| Formula | Symmetry | System | Theory | Remark | Valence band maximum below the vacuum level [eV] |
|---|---|---|---|---|---|
| Mo₂ScTlO₈ | P3̄m1, No. 164 | (0001) surface plane, terminated by a half layer of Tl, with O beneath, from the bulk band edges | hybrid DFT (HSE06) | - | 7.99 |
| LaAg2InF8 | P2/m | (101) surface, ending in F over F and 2 F, from the bulk band edges | hybrid DFT (HSE06) | - | 8.21 |
| Co₂V₂O₁₁Se₂ | P2₁/m, No. 11 | (001) surface plane, terminated by 2 O, with Se beneath, from the bulk band edges | r2SCAN+U | - | 6.10 |
| CuSb₆O₁₆S₂ | P1̄, No. 2 | (010) surface plane, terminated by 2 O, with Sb beneath, from the bulk band edges | r2SCAN+rVV10 | - | 6.88 |
| KOH·4H2O | P21/c | (11-1) surface, ending in half a plane of O2H2 over 2 H, from the bulk band edges | r2SCAN+rVV10 | - | 6.33 |
| GdK₃As₂S₈ | C2/c, No. 15 | (110) surface plane, K-terminated, with As beneath, from the bulk band edges | r2SCAN+rVV10 | - | 5.76 |
| ZnMgSe₂ | Pmc2₁, No. 26 | (110) surface plane, ZnMgSe2-terminated, with ZnMgSe2 beneath, from the bulk band edges | hybrid DFT (HSE06) | - | 6.59 |
| Ag2Ga2TeS3 | C2 | (20-1) surface, ending in Ag over S, from the bulk band edges | DFT (r2SCAN) | - | 5.59 |
| AlCdCuS₃ | Cm, No. 8 | (010) surface plane, AlCdCuS3-terminated, with AlCdCuS3 beneath, from the bulk band edges | DFT (r2SCAN) | - | 5.07 |
| La₂Si₃O₉ | C2/m, No. 12 | (100) surface plane, O-terminated, with LaO beneath, from the bulk band edges | hybrid DFT (HSE06) | - | 7.11 |
| Na₃GeTe₃ | P2₁/c, No. 14 | (010) surface plane, Na-terminated, with Te beneath, from the bulk band edges | hybrid DFT (HSE06) | - | 4.53 |
| Ag2CdSnTe3S | Cm | (010) surface, ending in CdSnTeS over Ag, from the bulk band edges | r2SCAN+rVV10 | - | 5.23 |
| CdAg₂GeTeSe₃ | Cm, No. 8 | (110) surface plane, terminated by a half layer of Se, with Ag and Se beneath, from the bulk band edges | r2SCAN+rVV10 | - | 5.75 |
| LiNO₃·3H₂O | Cmcm, No. 63 | (001) surface plane, terminated by a half layer of Li, with O beneath, from the bulk band edges | r2SCAN+rVV10 | - | 6.92 |
| marcasite-type FeSe2 | Pnnm | (100) surface, ending in Se over Fe, from the bulk band edges | DFT (r2SCAN) | - | 5.47 |
| Pr₆N₃S₄Br | Pnma, No. 62 | (101) surface plane, terminated by S (out of PrNS), with Pr, Pr, S, N, Pr₂NS₂, S, Pr, PrN (out of PrNS) and Pr beneath, from the bulk band edges | DFT (r2SCAN) | 4f levels left out | 5.00 |